First-principles data

B3PAsSb in Imm2
functional: PBEsol
wavenumber of the lowest-lying optical phonon at the Brillouin zone centre (negative if imaginary): 137.5 cm-1

NaInSe2 in R-3m
functional: PBEsol
wavenumber of the lowest-lying optical phonon at the Brillouin zone centre (negative if imaginary): 93.43 cm-1
average lattice thermal conductivity at 300 K: 1.855 W/(m·K)
κ_lat ⊥ c at 300 K: 2.266 W/(m·K)
lattice thermal conductivity in the c direction at 300 K: 1.034 W/(m·K)
orientation-averaged phonon thermal conductivity at 300 K for isotopically pure material: 1.864 W/(m·K)

Cu2GeS3 (copper germanium sulfide) in Imm2, -0.75% uniaxial strain along [010]
functional: r2SCAN
wavenumber of the lowest-lying optical phonon at the Brillouin zone centre (negative if imaginary): 68.43 cm-1

In4NAs3 in Amm2
functional: r2SCAN
wavenumber of the lowest-lying optical phonon at the Brillouin zone centre (negative if imaginary): 39.26 cm-1

LaCuN in P4/nmm
functional: PBEsol
wavenumber of the lowest-lying optical phonon at the Brillouin zone centre (negative if imaginary): 31.98 cm-1

LiBaSrO6I in R3
functional: PBEsol
wavenumber of the lowest-lying optical phonon at the Brillouin zone centre (negative if imaginary): 10.59 cm-1
average high-frequency dielectric constant: 3.802
zero-frequency electronic refractive index (directional average): 1.950
birefringence Δn (n_e − n_o): -0.001

D03 triiron aluminide
functional: r2SCAN
wavenumber of the lowest-lying optical phonon at the Brillouin zone centre (negative if imaginary): 180.4 cm-1

ScZr4Zn in Cmmm
functional: r2SCAN
wavenumber of the lowest-lying optical phonon at the Brillouin zone centre (negative if imaginary): 77.02 cm-1

In3P2 in R-3m, on the lattice of In3As2
functional: PBEsol
wavenumber of the lowest-lying optical phonon at the Brillouin zone centre (negative if imaginary): 54.28 cm-1

CuC2N2Te2 in P-1
functional: r2SCAN+D3(BJ)
wavenumber of the lowest-lying optical phonon at the Brillouin zone centre (negative if imaginary): -58.64 cm-1

HfZrSbN in P-6m2
functional: PBEsol
wavenumber of the lowest-lying optical phonon at the Brillouin zone centre (negative if imaginary): 74.16 cm-1
phonon-limited basal-plane resistivity at 300 K: 25.89 μΩ·cm
ρ_ph(300 K) along c: 22.65 μΩ·cm
e-ph coupling constant: 0.449
electronic mean free path ℓ at 300 K: 6.856 nm

CaYPt2 in P4/mmm, +1.5% uniaxial strain along [001]
functional: PBEsol
wavenumber of the lowest-lying optical phonon at the Brillouin zone centre (negative if imaginary): 73.01 cm-1

AlInSbBi in Pmm2, -2.4% biaxial strain in the (010) plane
functional: PBEsol
wavenumber of the lowest-lying optical phonon at the Brillouin zone centre (negative if imaginary): 26.25 cm-1

TiWPtAl3 in Amm2, -1% uniaxial strain along [010]
functional: PET-MAD-S 1.6 (machine-learned potential)
wavenumber of the lowest-lying optical phonon at the Brillouin zone centre (negative if imaginary): 94.63 cm-1

Sr5CaMg2Ag4 in I4/mmm
functional: SevenNet-l3i5 (machine-learned potential)
wavenumber of the lowest-lying optical phonon at the Brillouin zone centre (negative if imaginary): 37.09 cm-1

HfCuSn in P63mc, +1% uniaxial strain along [1-100]
functional: MACE-MPA-0 (machine-learned potential)
wavenumber of the lowest-lying optical phonon at the Brillouin zone centre (negative if imaginary): 95.80 cm-1

CsMg4Sb3 in P4/mmm, at 2 GPa
functional: PBEsol
wavenumber of the lowest-lying optical phonon at the Brillouin zone centre (negative if imaginary): 56.06 cm-1

BaMgCu2 in R-3m
functional: SOGGA
wavenumber of the lowest-lying optical phonon at the Brillouin zone centre (negative if imaginary): 64.76 cm-1

W3Ta in Pmm2
functional: HSE06
wavenumber of the lowest-lying optical phonon at the Brillouin zone centre (negative if imaginary): 101.8 cm-1

Ti3RePt2 in P4/mmm
functional: HISS
wavenumber of the lowest-lying optical phonon at the Brillouin zone centre (negative if imaginary): 74.80 cm-1

SrSnF6 in Fm-3m
functional: HSE06
wavenumber of the lowest-lying optical phonon at the Brillouin zone centre (negative if imaginary): 20.72 cm-1

CoSiSO2 in Pmc21, at 4 GPa
functional: r2SCAN+rVV10
wavenumber of the lowest-lying optical phonon at the Brillouin zone centre (negative if imaginary): 129.9 cm-1

YCuTl5 in P4/mmm
functional: HSEsol
wavenumber of the lowest-lying optical phonon at the Brillouin zone centre (negative if imaginary): 46.02 cm-1

Sr3STe2 in P-3m1
functional: PET-OMat-S (machine-learned potential)
wavenumber of the lowest-lying optical phonon at the Brillouin zone centre (negative if imaginary): 63.92 cm-1

alpha-tungsten diphosphide
functional: PBEsol
wavenumber of the lowest-lying optical phonon at the Brillouin zone centre (negative if imaginary): 140.3 cm-1

rock-salt niobium carbide, +2.25% uniaxial strain along [111]
functional: optB88-vdW
wavenumber of the lowest-lying optical phonon at the Brillouin zone centre (negative if imaginary): 494.8 cm-1

SnGe2Sb2Te6 in R3m, at 4 GPa
functional: rVV10
wavenumber of the lowest-lying optical phonon at the Brillouin zone centre (negative if imaginary): 32.27 cm-1

In5GaS8 in I-4, at 6 GPa
functional: r2SCAN
wavenumber of the lowest-lying optical phonon at the Brillouin zone centre (negative if imaginary): -78.18 cm-1

BiNbO4 (bismuth niobate) in Cmc21, +2.25% uniaxial strain along [010]
functional: PBEsol
wavenumber of the lowest-lying optical phonon at the Brillouin zone centre (negative if imaginary): -68.44 cm-1
average high-frequency dielectric constant: 6.520
zero-frequency electronic refractive index (directional average): 2.554

PdSn in Cmcm
functional: HSE06
wavenumber of the lowest-lying optical phonon at the Brillouin zone centre (negative if imaginary): 64.69 cm-1

InGa3P2Sb2 in P3m1, +3% biaxial strain in the (0001) plane
functional: PET-OMat-S (machine-learned potential)
wavenumber of the lowest-lying optical phonon at the Brillouin zone centre (negative if imaginary): 36.81 cm-1

AgAlO2 (silver aluminate) in P63/mmc, +0.75% uniaxial strain along [1-100]
functional: r2SCAN
wavenumber of the lowest-lying optical phonon at the Brillouin zone centre (negative if imaginary): 47.44 cm-1
average lattice thermal conductivity at 300 K: 41.66 W/(m·K)
κ_lat ⊥ c at 300 K: 44.39 W/(m·K)
lattice thermal conductivity in the c direction at 300 K: 36.21 W/(m·K)
orientation-averaged phonon thermal conductivity at 300 K for isotopically pure material: 42.22 W/(m·K)